Simulation summary

Crystal	Space group	System	Method	Adsorption energy of H by the try's functional [eV]	Adsorption energy of CO by the try's functional [eV]	Adsorption energy of H less that of CO by the try's functional [eV]
Ac₂SbTe	R-3m	(10-14) slab	r2SCAN	0.22	-0.61	0.83